Formula	Symmetry	System	Theory	Remark	Result
Sr2Cu4AsSb3	P-4m2	neutral Sr vacancy, 30-atom cell	DFT-HSE06	-	DOS within ~0.4 eV of EF 0.291 states/eV per atom
Mn₂CoGe	F4̄3m	Au_Co center, 1-in-8 replacement	DFT-r2SCAN	doubtful: the cells may be in different spin or electronic states, so their differences needn't come from the stated change	DOS within ~0.4 eV of EF 0.513 states/eV per atom; spin polarization near the Fermi level -15.05 %; net spin magnetisation per cell 55.27 μ_B; maximum local spin moment 3.785 μ_B
VWPt₆	P6̄m2	Zn_Pt center (site 2 of 2), 1-in-18 replacement	DFT-HSE06	-	DOS within ~0.4 eV of EF 0.388 states/eV per atom; spin polarization near the Fermi level 7.19 %; net spin magnetisation per cell 5.829 μ_B; maximum local spin moment 1.955 μ_B
TiPd₂	I4/mmm	In_Pd center, 1-in-18 replacement	rVV10	-	DOS within ~0.4 eV of EF 0.606 states/eV per atom
BaAu₂Ga₂	I4/mmm	-	DFT-HSE06	-	DOS within ~0.4 eV of EF 0.448 states/eV per atom
PtPdNi₂Si₂	P4mm	neutral Si_Pt center, 24 atoms/cell	TASK	-	DOS within ~0.4 eV of EF 0.287 states/eV per atom
Ta₂Mo₂S₇Te	P3m1	-	vdW-DF2	-	DOS within ~0.4 eV of EF 0.417 states/eV per atom
Y₄Ga₂O	I4/mmm	-	DFT-r2SCAN	-	DOS within ~0.4 eV of EF 0.463 states/eV per atom
HfNb₂C₃	P3̄m1	Zr_Nb center, 1-in-8 replacement	DFT-r2SCAN	-	DOS within ~0.4 eV of EF 0.276 states/eV per atom
KNa₂NiO₂	I4/mmm	Sn_Ni center, 1-in-5 replacement	DFT-HSE06	doubtful: it relaxed to a cell whose proportions differ from the given one's by over 8%	DOS within ~0.4 eV of EF 0.002 states/eV per atom; net spin magnetisation per cell 5 μ_B; maximum local spin moment 0.966 μ_B
ZrPtSe₂Te₂	P3̄m1	Cr_Pt center, 1-in-4 replacement	rVV10	-	DOS within ~0.4 eV of EF 0.382 states/eV per atom; spin polarization near the Fermi level 9.16 %; net spin magnetisation per cell 2.681 μ_B; maximum local spin moment 2.828 μ_B
Hf₂ZrTiSe₈	P3m1	neutral Fᵢ center, 36 atoms/cell	rVV10	-	DOS within ~0.4 eV of EF 0.280 states/eV per atom
1T-tantalum(IV) sulfide	P3̄m1	Cr_Ta center, 1-in-9 replacement	r2SCAN-L	-	DOS within ~0.4 eV of EF 0.436 states/eV per atom; spin polarization near the Fermi level -5.30 %; net spin magnetisation per cell 2.428 μ_B; maximum local spin moment 2.568 μ_B
SrMgTiPt2	I-4m2	Cd substituting for Mg, 1 in 5	DFT-HSE06	-	DOS within ~0.4 eV of EF 0.622 states/eV per atom
ScRh₃Si₇	R3̄c	-	vdW-DF3-opt1	-	DOS within ~0.4 eV of EF 0.227 states/eV per atom
Co₄B₃	C2/c	neutral Va_B center (10-fold site), 42 atoms/cell	DFT-HSE06	doubtful: the cells may be in different spin or electronic states, so their differences needn't come from the stated change	DOS within ~0.4 eV of EF 0.148 states/eV per atom; spin polarization near the Fermi level 41.95 %; net spin magnetisation per cell 33 μ_B; maximum local spin moment 1.812 μ_B
Hf₄Ti₃CN₆	R3m	Sn_Ti center (site 1 of 3), doped with 16.7% tin	DFT-PBEsol	-	DOS within ~0.4 eV of EF 0.298 states/eV per atom
VRh	P4/mmm	-	vdW-DF-cx	-	DOS within ~0.4 eV of EF 1.112 states/eV per atom
Zr₂Ta₂MoC₅	Imm2	-	r2SCAN+SOC	-	DOS within ~0.4 eV of EF 0.330 states/eV per atom
Yb₇Au₃	P6₃mc	-	DFT-PBEsol	doubtful: two programs disagree under PBEsol	DOS within ~0.4 eV of EF 6.551 states/eV per atom
Zr₄C₂SO	C2/m	-	OFR2	-	DOS within ~0.4 eV of EF 0.305 states/eV per atom
VW₂CN₂	P6̄m2	neutral N_C center, 24 atoms/cell	DFT-PBEsol	-	DOS within ~0.4 eV of EF 0.388 states/eV per atom
Ta₄VGe₃	C2/c	neutral Ge_Ta center, 32 atoms/cell	HSE12	-	DOS within ~0.4 eV of EF 0.342 states/eV per atom
TiW₂Al₅	P4/mmm	neutral Al_W center (next to 12 Al), 32 atoms/cell	DFT-r2SCAN	-	DOS within ~0.4 eV of EF 0.476 states/eV per atom